DFT results

formula, space group, system, method, remark, result
HfS2, #166, at 600 K, r²SCAN+rVV10, -, median speed (heat carriers along the best direction) 2.6 km/s; median lifetime (heat carriers along the best direction) 9.3 ps
Y5Lu11O24, #5, -, r2SCAN, -, elastic constant (C46) -0.1 GPa
Sn4Ir4Sr3, #217, -, r2SCAN, without LO-TO splitting, top optical phonon 236 cm-1
Al4VO7, Cmcm, at 300 K, r²SCAN+U, -, lattice thermal conductivity 17 W/(m K); isotopically pure lattice thermal conductivity 17 W/(m K); lattice thermal conductivity in 100 nm grains 9.7 W/(m K); lattice thermal diffusivity 7.0 mm²/s; isochoric heat capacity 2.38 MJ/(m³ K); heat capacity weighted anharmonic linewidth percent of frequency 0.75